HSE06 predicts that an ultrathin sheet of AlB3N2P2 has a computed energy band gap of 2.72 eV.
TM predicts that Pd2ScTe3 [P-3m1] (remark: doubtful: it relaxed to a cell whose proportions differ from the given one's by over 8%) has a computed energy band gap of 0.00 eV.
HSE06 gives V2MoSi2 [P4/mbm] (on the lattice of Ta2MoSi2) a computed energy band gap of 0.00 eV.
HSE06 gives MoLi2Ag2O4 [C2/m] a computed energy band gap of 0.00 eV.